Computed values

According to r²SCAN, a H–Fe defect pair (H$_\text{i}$–Fe$_\text{Ga}$) in β-gallium oxide (most stable geometry for each charge state) (remark: the supercell may bias an open shell's anisotropy; not checked against measurements) has a formation energy sensitivity to equibiaxial tensile strain in the (001) plane for the defect with charge 0, ∂E$_{form}$/∂ε of -128 meV/% and a strain derivative of the defect formation energy under uniaxial tension along [100], charge state 0 of -41 meV/%. At the rev-vdW-DF2 level, the reaction Al(CH3)3* + ZrF4* → Al(CH3)3F* + ZrF3* on Al-terminated D023-ZrAl3(110) (remark: this method puts whole depositions too far uphill) shows a ΔE$_r$ (each adsorbed species calculated separately) of 0.99 eV. At the r2SCAN on r2SCAN+rVV10 geometries level, the reaction Si-F + H2S → Si-SH + HF of one molecule with one Si-F bond in F-doped silicon oxide (SiOF) with 7 at.% F (amorphous Si$_{36}$F$_8$O$_{68}$ model) (at one 1.58 Å bond picked for a low transition state and for a low product, with the attacked Si bonded to 1 F and 3 O, and the leaving F to 1 Si) (remark: barely checked against measurements; the glass is a bond-switching model; probably about 0.2 eV too low, to judge by coupled cluster on molecules) shows a barrier height ΔE‡ relative to the infinitely separated molecule and glass of 1.75 eV and a transition-state energy above the molecule's lowest state beside the bond of 1.90 eV. At the r2SCAN on HSE06 geometries level, the complex formed by interstitial C and a vanadium-for-Si substitution in 4H-silicon carbide (4H polytype, charge +1, spin 1, on the quasi-cubic site of Si, about C3v symmetry, nucleus: Si with 4 C at 1.86 to 1.92 Å, 3.93 Å from the atom with the most spin, mean of 3 alike) (remark: the ground state is unsure) shows a net spin within the atom's Voronoi cell of 0.023 electrons.